Q: What does DFT (PBEsol) give for Cu₂SO₃ (space group P2₁/c)?
A: The photon energy at which the absorption coefficient reaches 10 μm⁻¹ is 2.230 eV, the reflectance R at λ = 589 nm is 24.23 %, the refractive index at a wavelength of 589 nm is 2.889, the k at 589 nm is 0.358, the refractive index at a wavelength of 193 nm is 1.863 and the k at 193 nm is 0.858.